{"compound": "BeCd2HgS4", "space_group": "Pm", "method": "GGA-PBEsol", "me* [m_0]": 0.13}